Computed values

crystal, case, theory, remark, initial-state O 1s core-level shift (CLS) from the mean O binding energy in the defect-free film [eV], "O 1s binding energy shift without final-state effects, relative to the same atom in the absence of the defect [eV]"
glassy InGaZnO₄, "O atom (bonded to 1 In, 1 Ga and 1 Zn; 2.51 Å from the defect) at an O vacancy holding one H (charge -1; as H on metal; the missing O was bonded to 2 In, 1 Ga and 1 Zn; nearest metals Zn at 1.6 Å, Ga at 2.2 Å, In at 2.4 Å, Ga at 3.1 Å and In at 3.3 Å)", r²SCAN, "not checked against measurements; a learned potential made the glass; metals trap two of the electrons, and in HSE06 such forms are almost never as stable as charge +1; without the cell's charged background, about 0.2 eV higher per unit of positive charge; with the core hole its sign may differ", -0.17, 0.08
amorphous InGaZnO_x (In/Ga/Zn molar ratio 5/1/3), "O atom (bonded to 1 In and 3 Zn; 3.05 Å from the defect) at an O vacancy holding one H (charge +1; as H on metal; the missing O was bonded to 2 In, 1 Ga and 1 Zn; nearest metals Ga at 2.0 Å, In at 2.3 Å, In at 2.5 Å, Zn at 2.5 Å and In at 3.4 Å)", r²SCAN, "not checked against measurements; a learned potential made the glass; without the cell's charged background, about 0.2 eV higher per unit of positive charge; with the core hole its sign may differ", 0.00, 0.27
amorphous In-Ga-Zn oxide (In:Ga:Zn = 5:1:6), "O atom (bonded to 3 In; to 4 In without the defect; 2.91 Å from the defect) at an O vacancy holding one H (charge -1; as H on metal; the missing O was bonded to 1 In, 1 Ga and 1 Zn; nearest metals Ga at 1.8 Å, Zn at 2.1 Å, In at 2.7 Å, In at 3.0 Å and Zn at 3.0 Å)", r²SCAN, "not checked against measurements; a learned potential made the glass; it may ionize in a larger cell; metals trap two of the electrons, and in HSE06 such forms are almost never as stable as charge +1; includes a lasting rearrangement of the glass; without the cell's charged background, about 0.2 eV higher per unit of positive charge; with the core hole its sign may differ", 0.09, 0.09
amorphous InGaZnO_x (In/Ga/Zn molar ratio 1/3/6), "O atom (bonded to 1 In and 3 Zn; 1.89 Å from the defect) at an O vacancy holding one H (charge -1; as H on metal; the missing O was bonded to 1 In and 2 Zn; nearest metals Zn at 1.8 Å, In at 2.1 Å, Zn at 2.8 Å, Zn at 2.8 Å and Zn at 3.0 Å)", r²SCAN, "not checked against measurements; a learned potential made the glass; it may ionize in a larger cell; metals trap two of the electrons, and in HSE06 such forms are almost never as stable as charge +1; without the cell's charged background, about 0.2 eV higher per unit of positive charge; with the core hole its sign may differ", -0.21, -0.51
amorphous Ga-Zn oxide (Ga:Zn = 1:1), "O atom (bonded to 1 Ga and 2 Zn; 3.28 Å from the defect) at an O vacancy (charge +2; the missing O was bonded to 1 Ga and 3 Zn; nearest metals Ga at 2.5 Å, Zn at 2.6 Å, Zn at 2.7 Å, Zn at 2.8 Å and Ga at 3.6 Å)", r²SCAN, "not checked against measurements; a learned potential made the glass; includes a lasting rearrangement of the glass; without the cell's charged background, about 0.2 eV higher per unit of positive charge; with the core hole its sign may differ", 0.50, 0.39